DFT results

fully NH-covered TiN(111), with NH on the N sites that continue the bulk lattice, C atom (in C8H24N4Ta; bonded to 3 H and N; one of 8 alike) of the adsorbed product of the step N-H* + Ta(NMe2)5 → N-Ta(NMe2)4* + HNMe2, surface coverage 1.08 nm⁻² by r²SCAN+rVV10 (remark: an idealized termination; the product may have lower forms) => length of the shortest carbon–hydrogen bond 1.09 Å, max. C-H bond distance 1.10 Å, C–N bond length 1.45 Å, height above the topmost non-hydrogen atom of the adsorbate-free surface 3.2 Å
Ti2N (space group P42/mnm), cleavage on the (101) plane, anti-rutile-type structure, cut between atomic planes 1.05 Å apart, with Ti outermost on both sides by PBEsol on rescaled r²SCAN geometries (remark: not checked against measurements) => ideal work of separation to form two surfaces relaxed with (1×1) periodicity 5.59 J/m^2, unrelaxed cleavage energy (total for both faces) 6.06 J/m^2, maximum traction under rigid separation (estimated at the r2SCAN peak-traction opening) 39.4 GPa
MgZnO2 (Pmc21) with 12.5% of the Mg sites occupied by Ga (2.6×10²¹ cm⁻³), non-SOC calculation, ordered alloy host at its undoped r2SCAN lattice constants, periodic neutral impurity array by TASK on r²SCAN geometries (remark: the same calculation in HSE06 missed its lab check) => calculated doping-induced band gap change between the host-like band edges -0.379 eV
a-SiO2 with OH coverage of 4.1 nm⁻², C atom (bonded to 3 H and C; one of 8 alike) of intact adsorbed Hf(OiPr)4, surface coverage 0.34 nm⁻² by PBEsol ΔSCF on r²SCAN+rVV10 geometries (remark: its lab check passed, but had no case like this; one small patch, and a learned potential made the glass; the surface is metastable, as it has a lower form; at best metastable, as a reacted form is lower) => E_B(C 1s) (adsorbate-free surface E_vac = 0, calibrated to one experimental line) 289.97 eV
molybdenum monophosphide (space group P-6m2, hexagonal), nickel dopant on a phosphorus site (Ni(P)) by PBEsol on r²SCAN geometries (remark: not checked against measurements) => solution energy of Ni relative to bulk Ni and bulk P 2.61 eV
amorphous In-Ga-O with In:Ga = 1:2, O atom (bonded to 1 In and 2 Ga at 1.90 to 2.09 Å), defect-free, melt-quenched sample 4 by r²SCAN with semicore states (remark: such values missed their lab check; a learned potential made the glass) => ¹⁷O quadrupole coupling C_Q (eQV_zz/h) 5.19 MHz
WOF4* dissociation to WOF3* + F* on the (112) face of Si-terminated tetragonal WSi2 carrying 3.2 N(CH3)2 per nm², cell cross-section 1.24 nm^2 by harmonic transition-state theory on optB88-vdW//rev-vdW-DF2 (remark: the same calculation in rev-vdW-DF2 missed its lab check on clean surfaces' barriers; any barrier to entering the layer is left out; DFT didn't follow the whole path; may be too fast, as any rise to the separated fragments isn't counted) => log10 of the reactive uptake coefficient at 300 °C, excluding site blocking by the layer -0.5
Si(100)-(2×1), with one Cl on each dimer atom, etch step Cl2(g) → Cl (on the site's neighbour Si) + Cl (on the site's own Si), with the surface's Si-Si parted (the first reaction of Cl2 near the Si-Si back bond of (*O)(*Si)(*SiCl)SiCl; O inserted in one of its back bonds), 1.18 nm² cell by r²SCAN+rVV10 (remark: so low a frequency is only rough) => lower bound on the imaginary frequency of the transition state 100 cm-1
cubic BN (F-43m) containing 5.3×10²¹ cm⁻³ substitutional S on N sites (6.25% site fraction), periodic neutral impurities, r2SCAN lattice of the undoped host, spin-orbit coupling neglected by TASK on r²SCAN geometries (remark: not checked against measurements) => dopant scattering strength for electrons 0.00 eV from the band edge at scattering vector 1.74 Å⁻¹, as rms matrix element times cell volume 13 eV Å³
amorphous Ga-Zn-O with Ga:Zn = 2:1, Zn atom (bonded to 4 O; 3.88 Å from the defect) at an O vacancy holding one H (charge -1; as H on metal; the missing O was bonded to 3 Ga; nearest metals Ga at 1.2 Å, Ga at 1.8 Å, Ga at 2.8 Å, Ga at 2.9 Å and Zn at 3.5 Å) by HSE06 on r²SCAN geometries (remark: such values missed their lab check; a learned potential made the glass; metals trap two of the electrons) => QCC C_Q for Zn-67 -19.8 MHz
amorphous Ga-Zn-O with Ga:Zn = 5:1, O atom (neighbours Ga at 1.82 Å (which has 4 O), Ga at 1.91 Å (5 O), Ga at 1.95 Å (5 O); 3.56 Å from the defect) at an O vacancy holding one H (charge -1; as H on metal; the missing O was bonded to 3 Ga; nearest metals Ga at 1.8 Å, Ga at 1.8 Å, Ga at 2.5 Å, Ga at 3.4 Å and Ga at 3.7 Å) by r2SCAN meta-GGA (remark: not checked against measurements; a learned potential made the glass; metals trap two of the electrons; without the cell's charged background, about 0.2 eV higher per unit of positive charge; with the core hole its sign may differ) => initial-state contribution to the O 1s binding energy shift from the average over O atoms in the defect-free film -0.38 eV, ΔE_B(O 1s, initial state) with respect to the same site in the defect-free cell 1.12 eV
rocksalt magnesium monoxide, Mn(i) migration, path: the lowest for long-range travel, charge +2 by r2SCAN meta-GGA (remark: a rival form or path lies close; the supercell may bias an open shell's anisotropy; not checked against measurements) => activation energy for migration under hydrostatic strain, volume change -1.5% 0.677 eV, activation energy for migration under hydrostatic strain, volume change +1.5% 0.668 eV, migration energy at -2% biaxial strain in the (001) plane for the most favorable orientation 0.547 eV, migration energy at +2% biaxial strain in the (001) plane for the most favorable orientation 0.330 eV, diffusion barrier for the most favourable orientation under uniaxial [110] loading, strain -1% 0.618 eV, diffusion barrier for the most favourable orientation under uniaxial [110] loading, strain +1% 0.539 eV
amorphous In-Ga oxide (In:Ga = 2:1), Ga atom (bonded to 5 O at 1.85 to 2.18 Å), defect-free, quenched sample 5 by LAK on r²SCAN geometries (remark: such values missed their lab check; a learned potential made the glass) => ⁷¹Ga C_Q 19.8 MHz
hydroxylated α-Al2O3(0001), with 15.3 bridging OH per nm², C atom (in a molecule with no bond to the surface; bonded to 2 H, C and Ru; one of 2 alike) of intact adsorbed (2,4-dimethylpentadienyl)(ethylcyclopentadienyl)ruthenium, coverage 0.73 per nm² by PBEsol ΔSCF on r²SCAN+rVV10 geometries (remark: its lab check passed, but had no case like this) => E_B(C 1s) (adsorbate-free surface E_vac = 0, calibrated to one experimental line) 288.12 eV
amorphous In-Ga-Zn oxide (In:Ga:Zn = 5:1:6), O atom (of a hydroxyl; neighbours In at 2.19 Å (which has 5 O), In at 2.19 Å (6 O), In at 2.25 Å (5 O); H at 0.969 Å; 0.97 Å from the defect) at interstitial H (charge +1; as a hydroxyl; nearest metals In at 2.5 Å, In at 2.6 Å, In at 2.7 Å, Ga at 2.7 Å and Zn at 3.0 Å) by r²SCAN with half a core hole (remark: such values missed their lab check; a learned potential made the glass) => change in oxygen K-edge X-ray absorption onset energy from that of the same atom without the defect 2.61 eV, defect-induced shift of the same atom's O K-edge absorption centroid 1.38 eV
CH3C(O)2CHC(CH3)O adsorbed on the Ir(100) surface by optB88-vdW//rev-vdW-DF2 (remark: the same calculation in rev-vdW-DF2 missed its lab check) => formation energy w.r.t. CH4(g) + H2O(g) + H2(g) 4.10 eV